crystal	symmetry	case	functional	remark	work function [eV]	experiment
TiVO3	P21/m	(010) surface, 10.1 Å film	PBEsol	doubtful: the cell isn't fully relaxed	3.45	-
Co4Pt3	I4/mmm	(100) surface, 6.6 Å film	PBEsol	-	4.86	-
Mg4Rh3Cu	I4/mmm	(100) surface, 4.4 Å film	HSE06	doubtful	3.89	-
orthorhombic FeB (iron monoboride)	Cmcm	(100)-oriented surface, 7.1 Å film	HSE06	doubtful	4.44	FeB (Pnma): work function = 3.6 eV
AgAuSc	-	(110) slab, about 7 Å thick, with Cd for the outermost Ag	r2SCAN	-	4.28	-
trigonal SnPd6La2	P-3m1	(10-11)-oriented surface, 7.7 Å film	r2SCAN	-	2.85	-
monoclinic Pd2AsTe	P2_1/c	(010)-oriented surface, 12.9 Å film	AM05	-	4.78	-
monoclinic AlZn3Ca2	Cm	(010)-oriented surface, 8.9 Å film	SOGGA	-	3.55	-
rhombohedral YLaGeSe	R3m	(11-20)-oriented surface, 8.4 Å film	LDA	doubtful	3.56	-
monoclinic Ir3Ba2O8	C2/m	(110)-oriented surface, 11.1 Å film	SG4	-	3.28	-
NbCoB2	Pnma	(010) surface, 7.9 Å film	PBEsol	-	4.56	-
orthorhombic CoFe3Mn	Imm2	(100)-oriented surface, 3.6 Å film	HSE06	doubtful	3.70	-
tetragonal Ru4WV5	P4/mmm	(110)-oriented surface, 8.5 Å film	HSE06	-	4.80	-
hexagonal InCuCa	P-62m	(10-10)-oriented surface, 12.7 Å film	PBEsol	-	2.91	-
AlGa3Zr3	-	(100) slab, about 10 Å thick (on the ordered crystal's own axes), with Ge for the outermost Al	HSE06	-	3.63	-
V3Cr2Ru	P4/mmm	(101) surface, 8.3 Å film	LDA	-	3.70	-